DFT results

- GeNi4Si3 in P21: DFT (PBEsol) D(E) averaged from about 0.4 eV below to about 0.4 eV above EF 0.289 states/eV per atom
- Te3Ti2 in P-31c, uniaxial [0001] strain of +1.6%, laterally clamped: DFT (PBEsol) D(E) averaged from about 0.4 eV below to about 0.4 eV above EF 0.742 states/eV per atom, E_strained − E_unstrained 1.275 meV atom⁻¹, uniaxial tensile stress (negative in compression) 1.515 GPa
- ZrRu6Si6 in P6/mmm, on the lattice of ZrCo6Si6: DFT (PBEsol) D(E) averaged from about 0.4 eV below to about 0.4 eV above EF 0.737 states/eV per atom
- Al10NbW in P312, -1% uniaxial strain parallel to [0001]: r2SCAN meta-GGA (remark: doubtful) D(E) averaged from about 0.4 eV below to about 0.4 eV above EF 0.270 states/eV per atom
- GaAl5PAs5 in P3m1, -0.75% biaxial strain in the (0001) plane: DFT (PBE) D(E) averaged from about 0.4 eV below to about 0.4 eV above EF 0.282 states/eV per atom, E_strained − E_unstrained 1.102 meV atom⁻¹, average of the two in-plane principal stresses (tension taken as positive) -1.165 GPa
- Sc3Co2Ge3 in Cmcm, -1% biaxial strain in the (001) plane: r2SCAN meta-GGA D(E) averaged from about 0.4 eV below to about 0.4 eV above EF 0.584 states/eV per atom, E_strained − E_unstrained 2.626 meV atom⁻¹, average of the two in-plane principal stresses (tension taken as positive) -2.326 GPa
- AgAuNb2Sc2 in P1, Cm-type ordering: optB86b-vdW D(E) averaged from about 0.4 eV below to about 0.4 eV above EF 0.803 states/eV per atom
- GePt8Si3 in Pm: RPBE D(E) averaged from about 0.4 eV below to about 0.4 eV above EF 0.166 states/eV per atom
- GeSb8Si5 in Pm: SCAN (remark: doubtful) D(E) averaged from about 0.4 eV below to about 0.4 eV above EF 0.282 states/eV per atom
- Ge2SiSn in Cm, R3m configuration, 25% heteroatomic pairs: DFT (PBE) D(E) averaged from about 0.4 eV below to about 0.4 eV above EF 0.064 states/eV per atom, energy difference ΔE with respect to the Cm arrangement having 62% dissimilar-atom pairs 14.49 meV atom⁻¹
- O2W in P21/c: DFT (PBEsol) D(E) averaged from about 0.4 eV below to about 0.4 eV above EF 0.218 states/eV per atom
- B2SiV5 in I4/mcm, (100) in-plane biaxial strain of -0.8%: DFT (PBEsol) D(E) averaged from about 0.4 eV below to about 0.4 eV above EF 0.466 states/eV per atom, E_strained − E_unstrained 2.417 meV atom⁻¹, average of the two in-plane principal stresses (tension taken as positive) -4.481 GPa
- Mg2Pd in P6222: DFT-LDA D(E) averaged from about 0.4 eV below to about 0.4 eV above EF 0.360 states/eV per atom
- orthorhombic Co2P, ε_biax = +2.4% in the (100) plane, all other strains zero: DFT (PBEsol) (remark: doubtful) D(E) averaged from about 0.4 eV below to about 0.4 eV above EF 0.966 states/eV per atom
- Ga3O4 in Fd-3m: DFT (PBEsol) D(E) averaged from about 0.4 eV below to about 0.4 eV above EF 0.204 states/eV per atom
- HfN3Zr2 in C2/m, +6.75% shear, axes [100] and [010]: r2SCAN meta-GGA D(E) averaged from about 0.4 eV below to about 0.4 eV above EF 0.297 states/eV per atom
- Hf2ZrTaSe8 in P2/m, -1% uniaxial strain along [010]: DFT-LDA (remark: doubtful) D(E) averaged from about 0.4 eV below to about 0.4 eV above EF 0.279 states/eV per atom
- AlC2Ti3 in P63/mmc, (0001) in-plane biaxial strain of -1%: DFT (PBEsol) (remark: doubtful: the average over energy may be far from the value at the Fermi level itself, and can even change the other way) D(E) averaged from about 0.4 eV below to about 0.4 eV above EF 0.330 states/eV per atom
- CN3Nb4 in Cmm2: DFT (PBEsol) D(E) averaged from about 0.4 eV below to about 0.4 eV above EF 0.339 states/eV per atom
- AlAs4B3 in Imm2: r2SCAN+D3(BJ) (remark: doubtful: the average over energy may be far from the value at the Fermi level itself, and can even change the other way) D(E) averaged from about 0.4 eV below to about 0.4 eV above EF 0.138 states/eV per atom
- Hf3Nb2O10 in I4/mmm: DFT-LDA (remark: doubtful: the average over energy may be far from the value at the Fermi level itself, and can even change the other way) D(E) averaged from about 0.4 eV below to about 0.4 eV above EF 0.543 states/eV per atom
- Hf3CN2 in P6322: DFT (PBEsol) D(E) averaged from about 0.4 eV below to about 0.4 eV above EF 0.274 states/eV per atom
- HfS8V2Zr in P2/m, +4.5% shear, axes [010] and [100]: TPSS D(E) averaged from about 0.4 eV below to about 0.4 eV above EF 0.461 states/eV per atom, DOS spin polarization near EF 74.20 %, maximum site-projected spin moment 1.102 μB
- AsBi7Te4 in P3m1: revPBE+D3(BJ) D(E) averaged from about 0.4 eV below to about 0.4 eV above EF 0.469 states/eV per atom